First-principles data

| Compound | Case | Functional | Remark | Total energy minus the energies of α-phase bulk (corundum, R-3c) and isolated H₂O at 0 K [meV per cation] |
|---|---|---|---|---|
| substrate-free alpha-Al₂O₃ film (R-3c corundum) with (0001) orientation and 8 layers of cations | indexed on a 4.8 × 4.8 × 13.0 Å cell, with 3 H2O taken up on each face per 20 Å² cell | one-shot HSE06 on r2SCAN+rVV10 orbitals and geometries | not checked against measurements | -28.2 |